Within PBEsol, cubic Rh3Au (space group Pm-3m, No. 221) (remark: without LO-TO splitting) is found to have a highest zone-center phonon frequency of 216 cm⁻¹.
monoclinic HfAl2F8 (space group C2/m, No. 12) was studied in HSE06 (remark: doubtful), where its mean electron effective mass equals 4.68 electron masses.
Zn3InAlSe6 (space group R3) (-1.5% biaxial strain in the (0001) plane) was studied in r2SCAN+D3(BJ), where its hole mass (harmonic mean over directions) equals 0.653 m_e.
Within PBEsol, Mg4La2PtLi (space group Amm2) is found to have a formation energy of -0.3 eV per atom.
orthorhombic Nb2Fe3Pt3 (space group Pmmm, No. 47) was studied in r2SCAN, where its net magnetic moment equals 0.5 μB per atom.
monoclinic Ta2NbTe4 (space group Pm, No. 6) was studied in r2SCAN, where its lattice constant a equals 10.79 Å, its lattice constant b equals 3.645 Å, its lattice constant c equals 10.80 Å, its density equals 8.714 g/cm³, its mean distance to the nearest neighbour equals 2.806 Å and its β of the conventional cell equals 120.0 °.
Within PBEsol, Al7Sb5As2 (space group R3m) (-1% biaxial strain in the (0001) plane) is found to have a hole mass (harmonic mean over directions) of 0.223 m_e, an energy relative to the unstrained cell of 2.176 meV/atom and a mean in-plane stress, positive in tension of -1.254 GPa.
Within SevenNet-l3i5+D3(BJ) (machine-learned potential), trigonal Ca6SO2F6 (space group P-31m, No. 162) is found to have an elastic constant C44 of 50.71 GPa and a Poisson's ratio (Hill average) of 0.264.
orthorhombic MgMn3SeTe3 (space group Amm2, No. 38) (at the lattice parameters of MgZn3SeTe3) was studied in PBEsol+DMFT, where its largest lasting moment of a d shell in the paramagnet equals 4.803 μB and its largest instantaneous moment of a d shell equals 4.823 μB.
Within r2SCAN, tetragonal ZrVCu2Si4 (space group P4mm, No. 99) is found to have a bulk modulus of 151 GPa.
orthorhombic CuSn2Te3 (space group Immm, No. 71) ([100] axis strained uniaxially by +1.2%) was studied in r2SCAN, where its lattice constant a equals 4.276 Å, its lattice constant b equals 6.158 Å, its lattice constant c equals 12.68 Å, its density equals 6.803 g/cm³, its mean distance to the nearest neighbour equals 2.948 Å and its shortest distance from Sn to its first shell of neighbours equals 3.070 Å.
Within LAK, Nb ([001] axis strained uniaxially by -3%) is found to have a computed band gap of 0.0 eV. In the lab, unstrained Nb (Im-3m) shows a band gap of 0 eV (a metal, no gap).